Calculated properties

a Se vacancy near the interface of amorphous Al2O3 on monolayer WSe2, 1.6 Å into the monolayer WSe2 from interface 1, at a site bonded to 3 W by TASK (remark: one site in one model; one charge is only metastable; includes a wider rearrangement of the stack; the same calculation in HSE06 missed its lab check) => energy separation from the monolayer WSe2 VBM up to the (-1/-2) transition level 1.87 eV